Calculated properties

formula & case & method & remark & E$_{TS}$ relative to the gas-phase reactant [eV] \\
\hline
dissociation of adsorbed (CH3)2NNH2 to adsorbed N(CH3)2 and NH2 on the Ru(0001) surface with CH2CHCHCH2 preadsorbed at a coverage of 2.0 nm⁻² & periodic surface cell of 1.02 square nanometres & r2SCAN+rVV10//rev-vdW-DF2 & the same calculation in rev-vdW-DF2 missed its lab check on clean surfaces' barriers; any barrier to entering the layer is left out & -0.98 \\